| Formula | Symmetry | System | Functional | Remark | Substitution energy E_sub [eV] |
|---|---|---|---|---|---|
| Zr₃O | R3̄c | Se substitutional on O (SeO), 1-in-8 replacement | DFT (PBEsol) | - | 4.76 |
| ZrCu₅ | P6/mmm | Mo substitutional on Zr (MoZr), 1-in-6 replacement | DFT (PBEsol) | - | 2.73 |
| Li₄SeO₅ | C2/c | Nb substitutional on Se (NbSe), 1-in-4 replacement | DFT (PBEsol) | - | -5.21 |
| La₆In₂CO | Fm3̄m | Cl substitutional on C (ClC), 1-in-4 replacement | PET-OMAD-S (machine-learned potential) | - | -2.17 |
| AgZn₂AlS₄ | I4̄2m | Au substitutional on Zn (AuZn), 1-in-8 replacement | hybrid DFT (HSE06) | doubtful: it includes the strain energy of another functional's geometry | 3.06 |
| zinc aluminate spinel | - | Ru substitutional on Zn (RuZn), 1-in-4 replacement | hybrid DFT (HSE06) | - | 4.53 |
| Hf2ZrSeTe5 | P3m1 | Nb substituting for Hf (next to 6 Te), 1 in 8 | rVV10 | - | 1.37 |
| Ti₄SnPN₂ | P6̄m2 | Nb substitutional on Ti (NbTi) (site 2 of 2), 1-in-16 replacement | DFT (r2SCAN) | - | 1.07 |
| Ba₄Ir₂O₉ | P3̄m1 | Se substitutional on O (SeO) (6-fold site), 1-in-18 replacement | DFT (LDA) | doubtful: it includes the strain energy of another functional's geometry | 4.00 |
| CsCl-type RhIn | - | Si substitutional on Rh (SiRh), 1-in-16 replacement | WC | doubtful: it includes the strain energy of another functional's geometry | 2.42 |
| L12 TaRh₃ | - | Pt substitutional on Ta (PtTa), 1-in-8 replacement | hybrid DFT (HSE06) | - | 3.85 |
| MoBiF₆ | R3̄ | Sb substitutional on Bi (SbBi), 1-in-4 replacement | hybrid DFT (HSE06) | doubtful: it relaxed to a cell whose proportions differ from the given one's by over 8% | 0.80 |
| ilmenite-type zinc metagermanate | R3̄ | Zr substitutional on Zn (ZrZn), 1-in-8 replacement | MS-PBEl | doubtful: it includes the strain energy of another functional's geometry | -2.44 |
| CrGaAl₂ | I4/mmm | Sb substitutional on Cr (SbCr), 1-in-8 replacement | DFT (r2SCAN) | - | 3.13 |
| chalcopyrite silver aluminum diselenide | - | P substitutional on Se (PSe), 1-in-16 replacement | DFT (PBEsol) | - | 1.50 |
| YZnIn₂ | P4/mmm | La substitutional on Y (LaY), 1-in-8 replacement | SG4 | doubtful: it includes the strain energy of another functional's geometry | 0.26 |
| GeBi₄STe₆ | P3̄m1 | Se substitutional on Te (SeTe) (site 3 of 3), 1-in-18 replacement | rVV10 | - | -0.23 |
| CaCu₂As₂ | Cmme | Zn substitutional on Cu (ZnCu) (5-fold site), 1-in-12 replacement | DFT (LDA) | doubtful: it includes the strain energy of another functional's geometry | 0.20 |
| Pb₅CdS₃Se₃ | Pmm2 | N substitutional on S (NS) (site 1 of 3), 1-in-6 replacement | MACE-MPA-0 (machine-learned potential) | - | 3.12 |
| Heusler Co₂MnGa | - | Al substitutional on Mn (AlMn), 1-in-8 replacement | PET-OMat-S (machine-learned potential) | - | -0.65 |
| ilmenite-type zinc tin trioxide | R3̄ | Ca substitutional on Zn (CaZn), 1-in-8 replacement | DFT (r2SCAN) | - | -3.45 |
| Cr2GaC MAX phase | P63/mmc | Hg substituting for Ga, 1 in 8 | DFT (PBEsol) | doubtful: the cells may be in different spin or electronic states, so their differences needn't come from the stated change | 1.14 |
| HfNb₃O₆ | R3̄ | Br substitutional on O (BrO) (3-fold site), 1-in-24 replacement | DFT (PBEsol) | - | 4.76 |
| PoSe₃ | Im3̄m | In substitutional on Po (InPo), 1-in-16 replacement | DFT (PBEsol) | doubtful: the k-mesh, or the interpolation on it, may be too coarse | -1.18 |
| SrMg11Pt | C2/m | Ba substituting for Sr, 1 in 4 | hybrid DFT (HSE06) | - | -0.01 |
| cubic Laves phase EuPt₂ | - | Ir substitutional on Pt (IrPt), 1-in-16 replacement | DFT (r2SCAN) | - | 0.72 |
| Sc₂InAl₃N₆ | P3̄m1 | Si substitutional on Al (SiAl) (site 2 of 2), 1-in-12 replacement | N12 | - | 1.44 |
| ScCo4Sb2 | P42/mnm | Nb substituting for Sc, 1 in 4 | SevenNet-l3i5 (machine-learned potential) | - | 2.08 |
| CuAl2-type AgIn₂ | - | Ta substitutional on Ag (TaAg), 1-in-8 replacement | DFT (r2SCAN) | - | 1.45 |
| Pt₂CuAl | P4/mmm | Zn substitutional on Al (ZnAl), 1-in-8 replacement | r2SCAN+SOC | doubtful: it includes the strain energy of another functional's geometry | 1.13 |
| 2H-tungsten(IV) selenide | - | Cr substitutional on W (CrW), 1-in-8 replacement | SevenNet-0 (machine-learned potential) | doubtful: it includes the strain energy of another functional's geometry | 0.71 |
| ZnGa2O4 | Imma | Al substituting for Zn, 1 in 4 | AM05 | doubtful: it includes the strain energy of another functional's geometry | -2.61 |